Computed values

Q: What does MACE-MPA-0 (machine-learned potential) give for GaBSbAs (space group Pmm2) (remark: doubtful: it relaxed to a cell whose proportions differ from the given one's by over 8%)?
A: The V/N is 20.5 Å³/atom.